First-principles data

trigonal Pb2Sb3AsO12 [P312, trigonal] by DFT (LDA) → CBM effective mass 0.39 m_0
rhombohedral K4ZnAsP [R3m, rhombohedral] by PBEsol+D3(BJ) → CBM effective mass 0.26 m_0
monoclinic ordered SnS1.4Se0.6 [Cm, monoclinic], two-dimensional (2D) nanosheet, 2L by PBE+D3(BJ) (remark: doubtful) → CBM effective mass 0.37 m_0
CdI2-type stannic selenide by MS2 → CBM effective mass 0.33 m_0; vs experiment: electron mass = 2.9 m_e (trigonal, density-of-states)
trigonal Sc2InAl3N6 [P3m1, trigonal] by DFT-PBE → CBM effective mass 0.33 m_0
rhombohedral LaYAl2O6 [R32, rhombohedral] by DFT-PBE → CBM effective mass 1.31 m_0
monoclinic MgCdZn4O6 [Cm, monoclinic] by DFT-PBE → CBM effective mass 0.16 m_0
trigonal Mg3I5Cl [P31m, trigonal] by r2SCAN+D3(BJ) → CBM effective mass 0.56 m_0
monoclinic Hf3S4Se2 [C2/m, monoclinic] by rev-vdW-DF2 (remark: doubtful) → CBM effective mass 0.52 m_0
SrPbHfZrO6 [R3m] by DFT-PBEsol (remark: doubtful) → CBM effective mass 0.43 m_0
monoclinic ordered Mo0.5W0.5S2 [Cm, monoclinic], two-dimensional (2D) nanosheet, 2L by DFT (LDA) (remark: doubtful) → CBM effective mass 0.75 m_0
triclinic MoTe4Br [P-1, triclinic], two-dimensional (2D) nanosheet, thickness 1 layer by DFT (LDA) → CBM effective mass 0.45 m_0